DFT results

With r2SCAN+rVV10, we obtain for Pt(MeCp)Me3 adsorbed on bare Si(100), with buckled dimers (p(2×2)) (0.85 intact molecules per nm²) (remark: partly dissociated, with a bond stretched by over 18%; at best metastable, as a reacted form is lower in r2SCAN+rVV10) a net Bader charge on the adsorbate of -0.54 e and a vacuum level shift on adsorption of -0.72 eV.

With rev-vdW-DF2, we obtain for cyclo[C(CF3)CHC(CF3)OSiHO] adsorbed on Ir(111) a net Bader charge on the adsorbate of 0.21 e, a work function change on adsorption (one adsorbate per 1.61 nm²) of 0.09 eV and a highest harmonic wavenumber of the adsorbate of 3003 cm-1.

Calculations on SiMe3(OEt) adsorbed on dried amorphous SiO2, with strained, exposed Si and 1.4 free OH per nm² (coverage 0.69 per nm², intact) with r2SCAN+rVV10 (remark: one small patch, and a learned potential made the glass; the surface is metastable, as it has a lower form) yield a net Bader charge on the adsorbate of 0.05 e and a vacuum level shift on adsorption of -1.16 eV.

Calculations on NH3 on bare beta-Ga2O3(010) (0.73 intact molecules per nm²) with r2SCAN+rVV10 (remark: the surface is metastable, as it has a lower form) yield a net Bader charge on the adsorbate of 0.15 e and a vacuum level shift on adsorption of -0.71 eV.

With rev-vdW-DF2, we obtain for CHCHCHCH adsorbed on the N/Ti termination of TiN(100) a net Bader charge on the adsorbate of -1.02 e, a work function change on adsorption (one adsorbate per 1.07 nm²) of 0.71 eV and a highest harmonic wavenumber of the adsorbate of 2973 cm-1.

Calculations on Ti(OiPr)4 adsorbed on bare monoclinic HfO2(-111) (0.57 intact molecules per nm²) with r2SCAN+rVV10 yield a net Bader charge on the adsorbate of -0.03 e and a vacuum level shift on adsorption of -1.33 eV.

Calculations on CH3N on W(110) with rev-vdW-DF2 yield a net Bader charge on the adsorbate of -0.93 e, a work function change on adsorption (one adsorbate per 1.14 nm²) of -0.33 eV and a highest harmonic wavenumber of the adsorbate of 2981 cm-1.

With rev-vdW-DF2, we obtain for CHCHCHCHCH adsorbed on the Al-terminated θ-CuAl2(001) surface a net Bader charge on the adsorbate of -3.44 e, a work function change on adsorption (one adsorbate per 1.46 nm²) of -0.03 eV and a highest harmonic wavenumber of the adsorbate of 2969 cm-1.

Calculations on atomic O adsorbed on Al-terminated RuAl(100) with rev-vdW-DF2 yield a net Bader charge on the adsorbate of -1.61 e, a work function change on adsorption (one adsorbate per 1.07 nm²) of 0.47 eV and a highest harmonic wavenumber of the adsorbate of 524 cm-1.

With rev-vdW-DF2, we obtain for SiH2N(CH3)2 adsorbed on Si-terminated hexagonal MoSi2(10-11) (remark: the surface itself rearranges; some starts fell apart, so it may be short-lived) a net Bader charge on the adsorbate of -0.48 e, a work function change on adsorption (one adsorbate per 1.07 nm²) of -1.11 eV and a highest harmonic wavenumber of the adsorbate of 3039 cm-1.

Calculations on Si2H6 adsorbed on Mo(110) with an O precoverage of 8.0 nm⁻² (surface cell area 1.12 nm²) with rev-vdW-DF2 (remark: the layer rearranges into a higher form than its reference, and a lower one may exist; an adsorbate has partly split; an adsorbed state may be short-lived; it may split as it lands) yield a net Bader charge on the adsorbate of -0.66 e, a work function change on adsorption of -0.08 eV and a highest harmonic wavenumber of the adsorbate of 2144 cm-1.

Calculations on AlH2(N(CH3)3)/Co(0001) with rev-vdW-DF2 yield a net Bader charge on the adsorbate of 0.93 e, a work function change on adsorption (one adsorbate per 0.85 nm²) of -2.64 eV and a highest harmonic wavenumber of the adsorbate of 3041 cm-1.

With rev-vdW-DF2, we obtain for Pt(CH3)2Cp adsorbed on Si-terminated PtSi(011) (axes b < a < c) a net Bader charge on the adsorbate of -1.16 e, a work function change on adsorption (one adsorbate per 1.58 nm²) of -0.51 eV and a highest harmonic wavenumber of the adsorbate of 3101 cm-1.

With r2SCAN+rVV10, we obtain for adsorbed Cr(CO)6 on clean NiAl(110) (1.08 intact molecules per nm²) (remark: at best metastable, as a reacted form is lower in r2SCAN+rVV10) a net Bader charge on the adsorbate of -1.46 e and a work function change on adsorption of 0.04 eV.

Calculations on Si(OEt)4 adsorbed on bare Ru(0001) (0.99 intact molecules per nm²) with r2SCAN+rVV10 yield a net Bader charge on the adsorbate of -0.08 e and a work function change on adsorption of -2.38 eV.

Calculations on RuCpEt(CO)2 adsorbed on bare β-Mo2N(001) (0.69 intact molecules per nm²) with r2SCAN+rVV10 (remark: partly dissociated, with a bond stretched by over 18%; the surface is metastable, as it has a lower form) yield a net Bader charge on the adsorbate of -2.06 e and a work function change on adsorption of 0.24 eV.